We ran LAK with a full core hole on r2SCAN geometries on an O atom (neighbours Ga at 1.89 Å (which has 6 O), In at 2.23 Å (6 O), In at 2.26 Å (6 O), In at 2.28 Å (4 O); 3.51 Å from the defect) at an O vacancy (charge 0; the missing O was bonded to 2 In and 2 Ga; nearest metals In at 1.7 Å, Ga at 1.7 Å, In at 2.1 Å, Ga at 2.9 Å and Ga at 3.6 Å) in a-In-Ga-O (cation ratio In:Ga = 2:1) (smeared by 1 eV, energy axis anchored to the peak position measured for ZnO) (remark: not checked against measurements; a learned potential made the glass; includes a lasting rearrangement of the glass) and found that its X-ray absorption cross-section σ at O K-edge peak 1 of 3 is 1.26 Mb, its absolute height of the 2nd of 3 peaks in the oxygen K-edge absorption spectrum is 0.67 Mb and its O K-edge NEXAFS cross section at the 3rd of 3 maxima is 0.80 Mb.

When a defect pair of a zinc vacancy and a zinc vacancy in sphalerite zinc selenide (q = -2) is calculated with r2SCAN meta-GGA, the QTAIM charge of a single Se atom 1.7 Å away from the defect centre is -0.32 e, the average Bader charge of 2 Se atoms 3.0 Å from the defect center is -0.75 e, the average Bader charge of 2 Se atoms 3.1 Å from the defect center is -0.76 e, the average Bader charge of 4 Zn atoms 3.4 Å from the defect center is 0.79 e, the QTAIM charge of a single Se atom 3.6 Å away from the defect centre is -0.42 e and the QTAIM charge of a single Se atom 4.1 Å away from the defect centre is -0.75 e.

When an In atom (bonded to 6 O; 2.52 Å from the defect) at an O vacancy with one H 2.2 Å away (charge -1; as H on metal; the missing O was bonded to 2 In and 2 Ga; the metals nearest to the vacant site are In at 1.5 Å, Zn at 1.7 Å, In at 2.3 Å, Ga at 2.8 Å and Ga at 3.7 Å) in amorphous In-Ga-Zn oxide (In:Ga:Zn = 4:2:3) is calculated with HSE06 on r2SCAN geometries (remark: such values missed their lab check, which had only other elements; a learned potential made the glass; metals trap two of the electrons, and in HSE06 such forms are almost never as stable as charge +1), the ¹¹⁵In NMR quadrupolar coupling parameter C_Q is -146 MHz.

We ran binary-encounter-Bethe (BEB) theory on Hartree-Fock orbitals with an ωB97M-V threshold on gaseous Ti(CF3)Cl3 (name: trichloro(trifluoromethyl)titanium) (remark: not checked against measurements) and found that its rate coefficient for ionization by electron impact (Maxwell–Boltzmann distribution, k_BT_e = 2 eV) is 1.1e-16 m³/s.

We ran DD-PBE0 on HSE06 geometries on a technetium atom occupying an aluminum lattice site in alpha-alumina in R3̄c, rhombohedral (charge +2, spin 1, about C1 symmetry, nucleus: O with 3 Al at 1.88 to 2.04 Å and 1 Tc at 1.93 Å, 1.93 Å from the atom with the most spin) and found that its a_iso(¹⁷O) is -4.35 MHz, its anisotropic ¹⁷O hyperfine coupling constant b (A∥ = a + 2b) is 5.39 MHz, its ¹⁷O C_Q is -3.12 MHz and its Voronoi spin population of the atom is 0.121 electrons.

We ran HSE06 hybrid DFT on a vanadium atom occupying an aluminum lattice site in B3 aluminum phosphide (remark: less sure for a partly filled d or f shell; a charge may not be stable; this method missed its lab check) and found that its trap level E_t − E_v (0/+1) is 0.09 eV and its trap depth E_c − E_t (0/+1) is 2.20 eV.

We ran RPBE//rev-vdW-DF2 on *CH₃CH₂I → *CH₃CHI + *H on CO*-precovered Ru(0001), 9.8 CO* nm⁻² (slab area 1.02 × 10⁻¹⁴ cm² per cell) (remark: the clean surface's value is doubtful; further bonds break past the saddle) and found that its change in apparent activation energy relative to the clean surface, both measured from the gas phase is 2.01 eV.

When an O atom (bonded to 1 Ga and 3 Zn at 1.86 to 2.02 Å) in amorphous phase of In-Ga-Zn-O with 2:1:2 cation stoichiometry (melt-quench model no. 6, without defects) is calculated with HSE06 on r2SCAN geometries (remark: such values missed their lab check; a learned potential made the glass), the ¹⁷O quadrupole coupling constant (C_Q) is 1.44 MHz.

When an ordered monolayer of the amine C8H19N (R-NH2 → RNH2*, R = octyl) on bare hexagonal La₂O₃(0001) (coverage 3.74 molecules nm⁻², 2 per surface cell) is calculated with r2SCAN+rVV10 on rev-vdW-DF2 geometries (remark: not checked against measurements), the monolayer formation energy per molecule from the uncoated substrate and the vapor (negative values favorable) is -1.36 eV.

When a C atom (bonded to 3 H and C; one of 3 alike) of intact adsorbed (3-aminopropyl)triethoxysilane on a-SiO₂ (4.1 F/nm²) (0.69 nm⁻² coverage) is calculated with PBEsol ΔSCF on r2SCAN+rVV10 geometries (remark: not checked against measurements; one small patch, and a learned potential made the glass; the surface is metastable, as it has a lower form), the core-level C 1s binding-energy shift (relative to C bonded to 3 H and C in gaseous APTES) is 0.58 eV.

When cyclo[C(CH2)CHCHCHCH] adsorbed on Ir(100) is calculated with detailed balance with unit sticking on optB88-vdW//rev-vdW-DF2 (remark: the same calculation in rev-vdW-DF2 missed its lab check on binding energies), the log10 k_des(200 °C) in s⁻¹ is -24.7, the log10 k_des(300 °C) in s⁻¹ is -17.1 and the log10 k_des(400 °C) in s⁻¹ is -11.8.

We ran optB88-vdW//rev-vdW-DF2 on cyclo-CH₂CH₂CH₂CH₂CH₂CH₂ adsorbed on the Al/Ru-terminated RuAl(110) surface (remark: the same calculation in rev-vdW-DF2 missed its lab check on binding energies) and found that its Gibbs free energy change on adsorption (harmonic) at 200 °C and 10 Pa is 0.28 eV, its Gibbs free energy change on adsorption (harmonic) at 300 °C and 10 Pa is 0.52 eV and its Gibbs free energy change on adsorption (harmonic) at 400 °C and 10 Pa is 0.74 eV.

When one excess H₂O, molecular or hydrolysed into two hydroxyls, in a-InZnO (In:Zn = 2:1) (average over sites adjacent to voids) is calculated with DD-PBE0 (remark: a learned potential made the glass; not checked against measurements, and a related check on crystals missed), the energy of the dissociated state (two OH groups) relative to the molecular state is -0.64 eV.

We ran r2SCAN+rVV10 on rev-vdW-DF2 geometries on an ordered monolayer of the amine C4H11N (R-NH2 → RNH2*, R = butyl) on adsorbate-free Nb(110) surface (coverage 3.72 molecules nm⁻², 2 per surface cell) (remark: not checked against measurements) and found that its monolayer formation energy per molecule from the uncoated substrate and the vapor (negative values favorable) is -1.31 eV and its surface work function prior to functionalisation is 4.67 eV.

When a Zn atom (neighbours O at 1.95, 1.97, 2.00 and 2.04 Å; nearest metal Ga at 3.04 Å; 2.01 Å from the defect) at an O vacancy (charge +2; the missing O was bonded to 2 Ga and 1 Zn; nearest metals Ga at 1.6 Å, Ga at 2.0 Å, Zn at 2.0 Å, Zn at 3.0 Å and Zn at 3.4 Å) in amorphous Ga-Zn oxide (Ga:Zn = 1:1) is calculated with r2SCAN meta-GGA (remark: not checked against measurements; a learned potential made the glass; includes a lasting rearrangement of the glass; without the cell's charged background, about 0.2 eV higher per unit of positive charge; with the core hole its sign may differ), the initial-state Zn 1s core-level binding energy shift relative to the Zn average in the defect-free film is -0.16 eV and the initial-state Zn 1s core-level binding energy shift relative to the same atom in the defect-free structure is -0.35 eV.

We ran r2SCAN meta-GGA on As vacancy close to the In₀.₅Ga₀.₅As(110)/Al₂O₃ interface (7.1 Å into the In₀.₅Ga₀.₅As from interface 1, the upper (110) face of In₀.₅Ga₀.₅As against Al₂O₃, site bonded to 2 Ga + 2 In) (remark: one site in one model; the same calculation in HSE06 missed its lab check) and found that its effective Hubbard correlation energy U of the defect at charge +1 is 1.22 eV and its effective Hubbard correlation energy U of the defect at charge 0 is -0.21 eV.

We ran r2SCAN on HSE06 geometries on a defect pair of a zinc atom occupying an aluminum lattice site and a gallium atom occupying an aluminum lattice site in wurtzite aluminum nitride in P6₃mc, hexagonal (charge 0, spin 1/2, about Cs symmetry, nucleus: Al with 4 N at 1.87 to 1.90 Å, 1.9 Å from the atom with the most spin, mean of 2 alike) and found that its e²qQ/h of ²⁷Al is 4.45 MHz and its Voronoi spin population of the atom is -0.003 electrons.

When gaseous Fe(CO)3(PH3) (name: tricarbonyl(phosphine)iron) is calculated with G0W0@ωB97X-D3(BJ)//ωB97X-D3(BJ) (remark: not checked against measurements; a ground state's spin is unsure), the binding energy of occupied level 7 counted down from the HOMO, degenerate levels counted once is 12.2 eV, the binding energy of occupied level 8 counted down from the HOMO, degenerate levels counted once is 14.0 eV, the binding energy of occupied level 9 counted down from the HOMO, degenerate levels counted once is 14.3 eV, the binding energy of occupied level 10 counted down from the HOMO, degenerate levels counted once is 14.8 eV, the binding energy of occupied level 11 counted down from the HOMO, degenerate levels counted once is 14.8 eV and the binding energy of occupied level 12 counted down from the HOMO, degenerate levels counted once is 15.2 eV.

When a freestanding (100)-oriented tetragonal HfO₂ (P42/nmc) thin film with a thickness of 3 cation layers (hkl relative to a 3.6 Å × 3.6 Å × 5.2 Å cell, unpassivated) is calculated with r2SCAN+rVV10 (remark: not checked against measurements; the film left that phase as it relaxed, and what it became depends on the search), the excess normal force per unit width per face along the 5.16 Å cell edge (positive in tension) is 0.20 N/m, the surface excess stress per side of the slab, at right angles to the 5.16 Å cell axis (negative if compressive) is 3.38 N/m and the abs. excess shear stress (per face, along the 5.16 Å cell axis) is 0.55 N/m.

We ran r2SCAN with HSE06 band edges on a boron atom occupying an oxygen lattice site in B-tantalum pentoxide in C2/c, monoclinic (occupying 8f with 2 Ta neighbours at an average 1.92 Å) (remark: an unsure finite-size correction; the host's gap is unsure) and found that its trap level E_t − E_v (+3/+5) is 3.46 eV and its trap depth E_c − E_t (+3/+5) is 1.29 eV.

When a freestanding (101)-oriented tetragonal Hf₀.₅Zr₀.₅O₂ (P42/nmc) thin film with a thickness of 8 cation layers (indexing cell 3.6 × 3.6 × 5.2 Å, alternate-plane Hf/Zr order, substitution per face: 4 × (2 F for one O) per 45 Å²) is calculated with r2SCAN+rVV10 (remark: not checked against measurements; it may have no barrier to the lower form; only metastable; the k-mesh can miss a band edge), the electron affinity from the bulk band edge for the surface with the higher vacuum level is 3.51 eV and the E_ea relative to the bulk conduction-band edge (face with the lower vacuum energy) is 3.41 eV.

When diffusion of the pair of substitutional Cu and a vacancy on Ti sites along the Σ5 (210)[001] symmetric tilt grain boundary in rock-salt TiN is calculated with r2SCAN meta-GGA (remark: not checked against measurements), the E_m along [001] is 2.83 eV.

When a defect pair of an iron atom occupying a gallium lattice site and a chlorine atom occupying an oxygen lattice site in beta-gallium oxide (defect charge +1, electron spin 5/2, O site with 3 O–Ga bonds averaging 1.91 Å and Ga site with 6 Ga–O bonds averaging 2.00 Å, symmetry approx. C1) is calculated with PBEsol on HSE06 geometries, the spin population summed over all Cl atoms is 0.08 electrons, the spin population summed over all Fe atoms is 4.01 electrons, the spin population summed over all Ga atoms is 0.06 electrons and the spin population summed over all O atoms is 0.85 electrons.

We ran B3LYP-D4/C-PCM on transition state 1 of the aqueous SiF₃-N(SiH₃)₂ + HF reaction (Si-N cleavage, silicon nitride cluster model) (1 further explicit water, etchant at 1 mol/L, associative path; at this point: Si-F forms and H transfer) and found that its Si(central)–N(leaving) bond length is 1.694 Å, its imag. freq. (abs. value) is 198 1/cm, its Si···F distance for the bond being formed is 2.185 Å and its ∠(incoming group···central atom–leaving group) is 85 degrees.